Simulation summary

LiZr2Rh2CuSn2 (space group R3m, no. 160), temperature: 300 / derived from AMSET without the carriers' screening of phonons (r²SCAN's bands fitted to HSE06's, with spin-orbit coupling), and from the phonons' Boltzmann equation (r²SCAN+rVV10) / ZT_max (p-type, T = 600 K, κph scaled from 300 K): 2.30
beta-FeP4 (space group C2/c) / derived from AMSET without the carriers' screening of phonons (r²SCAN's bands fitted to HSE06's, with spin-orbit coupling), and from the phonons' Boltzmann equation (r²SCAN) / ZT_max (p-type, T = 600 K, κph scaled from 300 K): 0.13
InGa3N4 (space group Cm) / derived from AMSET without the carriers' screening of phonons (r²SCAN's bands fitted to HSE06's, with spin-orbit coupling), and from the phonons' Boltzmann equation (r²SCAN) / ZT_max (p-type, T = 600 K, κph scaled from 300 K): 0.020
CuAu3Ga2Al2Te8 (space group P2, no. 3) / derived from AMSET without the carriers' screening of phonons (r²SCAN's bands fitted to HSE06's, with spin-orbit coupling), and from the phonons' Boltzmann equation (r²SCAN+rVV10) / ZT_max (p-type, T = 600 K, κph scaled from 300 K): 1.40
HgZnSn2P4 (space group I-42m), temperature: 600, bands: hse06, carriers: holes, doping: 19 / derived from AMSET without the carriers' screening of phonons (r²SCAN's bands fitted to HSE06's, with spin-orbit coupling), and from the phonons' Boltzmann equation (r²SCAN+rVV10) / ZT_max (p-type, T = 600 K, κph scaled from 300 K): 0.47
AgZn2AlTe4 (silver zinc aluminum telluride) (space group I-42m, no. 121) / derived from AMSET without the carriers' screening of phonons (r²SCAN's bands fitted to HSE06's, with spin-orbit coupling), and from the phonons' Boltzmann equation (r²SCAN+rVV10) / ZT_max (p-type, T = 600 K, κph scaled from 300 K): 0.36
NaYSnTe3 (space group Imm2), temperature: 300 / derived from AMSET without the carriers' screening of phonons (r²SCAN's bands fitted to HSE06's, with spin-orbit coupling), and from the phonons' Boltzmann equation (r²SCAN+rVV10) / ZT_max (p-type, T = 600 K, κph scaled from 300 K): 0.56
Ba3BiN (barium bismuth nitride) (space group R-3m, no. 166), temperature: 600, bands: hse06, carriers: holes, doping: 19 / derived from AMSET without the carriers' screening of phonons (r²SCAN's bands fitted to HSE06's, with spin-orbit coupling), and from the phonons' Boltzmann equation (r²SCAN+rVV10) / ZT_max (p-type, T = 600 K, κph scaled from 300 K): 0.5
3R-copper indium oxide / derived from AMSET without the carriers' screening of phonons (r²SCAN's bands fitted to HSE06's, with spin-orbit coupling), and from the phonons' Boltzmann equation (r²SCAN) / ZT_max (p-type, T = 600 K, κph scaled from 300 K): 0.050
CdTe2 (cadmium telluride) (space group Pbca, no. 61), temperature: 600, bands: hse06, carriers: holes, doping: 19 / derived from AMSET without the carriers' screening of phonons (r²SCAN's bands fitted to HSE06's, with spin-orbit coupling), and from the phonons' Boltzmann equation (r²SCAN+rVV10) / ZT_max (p-type, T = 600 K, κph scaled from 300 K): 1.62
Ag2InAlTe4 (silver indium aluminum telluride) (space group I-4, no. 82), temperature: 300 / derived from AMSET without the carriers' screening of phonons (r²SCAN's bands fitted to HSE06's, with spin-orbit coupling), and from the phonons' Boltzmann equation (r²SCAN) / ZT_max (p-type, T = 600 K, κph scaled from 300 K): 0.77
Lu3Au3Sb4 (lutetium gold antimonide) (space group I-43d, no. 220), temperature: 300 / derived from AMSET without the carriers' screening of phonons (r²SCAN's bands fitted to HSE06's, with spin-orbit coupling), and from the phonons' Boltzmann equation (r²SCAN+rVV10) / ZT_max (p-type, T = 600 K, κph scaled from 300 K): 2.38